DFT results

* SiTe2 (I213): r²SCAN+rVV10 bulk modulus 11 GPa
* orthorhombic AlFe3GeSi2 (Pmma): DFT-r2SCAN bulk modulus 202 GPa
* NiPtAl2 (Fm-3m): r²SCAN+rVV10 bulk modulus 195 GPa
* KCuCO3 (Ibca): DFT-r2SCAN bulk modulus 37 GPa
* orthorhombic Rh2Ta (Pnma): DFT-r2SCAN bulk modulus 255 GPa
* tetragonal GaIn2LiSb2Te2 (P-4m2): r²SCAN+rVV10 bulk modulus 37 GPa
* trigonal BeCu2Pt6 (P-31m): DFT-r2SCAN bulk modulus 234 GPa
* orthorhombic CoReB (Pnma): DFT-r2SCAN bulk modulus 374 GPa
* tetragonal Ba9Na14K4O18 (P4mm): r²SCAN+rVV10 bulk modulus 60 GPa
* orthorhombic CuBS2 (Pca2_1): r²SCAN+rVV10 bulk modulus 126 GPa
* cubic Sn2Pm2O7 (Fd-3m): r²SCAN+rVV10 bulk modulus 187 GPa
* monoclinic LuSb3Se6 (P2_1/c): r²SCAN+rVV10 bulk modulus 35 GPa
* orthorhombic TaTi5AlMnO16 (Cmm2): r²SCAN+U bulk modulus 234 GPa
* cubic ScHo6Se8 (Fm-3m): DFT-r2SCAN bulk modulus 79 GPa
* orthorhombic AuRh5Mg6 (Cmmm): DFT-r2SCAN bulk modulus 123 GPa
* tetragonal V3MgO4 (I4/mmm): r²SCAN+U bulk modulus 182 GPa
* orthorhombic plumbous oxide (Pnma): DFT-r2SCAN bulk modulus 18 GPa [experiment: PbO (phase not stated): bulk modulus = 23.1 GPa]
* rhombohedral Ba4PoO6 (R-3c): DFT-r2SCAN bulk modulus 77 GPa
* monoclinic Sc4Se3SCl4 (P2_1/m): r²SCAN+D4 bulk modulus 29 GPa
* hexagonal HfScSb (P6_3/mmc), without spin polarization: DFT-r2SCAN bulk modulus 98 GPa
* Sc2Hf3Ir3Cu2Sn2Sb3 (R3m): DFT-r2SCAN bulk modulus 132 GPa
* orthorhombic Al4InN5 (Cmc2_1): DFT-r2SCAN bulk modulus 195 GPa
* trigonal Sr4BaO5 (P-3m1): DFT-r2SCAN bulk modulus 89 GPa
* hexagonal GaCu6Ni5 (P6_3): DFT-r2SCAN bulk modulus 185 GPa
* triclinic Nb8Lu8O31 (P1): DFT-r2SCAN bulk modulus 159 GPa
* monoclinic CdRb2O2 (C2/c): DFT-r2SCAN bulk modulus 41 GPa
* trigonal Ga2GeS2 (P-3m1): r²SCAN+D4 bulk modulus 37 GPa
* monoclinic GaIn3Zn4As4Te4 (Cm): r²SCAN+rVV10 bulk modulus 57 GPa
* rhombohedral Zn2NiB2F14 (R-3): r²SCAN+rVV10 bulk modulus 39 GPa
* cubic Zn2PtIr (Fm-3m): DFT-r2SCAN bulk modulus 218 GPa
* Zr7Co4ZnAs8 (P3m1): DFT-r2SCAN bulk modulus 121 GPa
* orthorhombic Te2SO7 (Pmn2_1): r²SCAN+rVV10 bulk modulus 38 GPa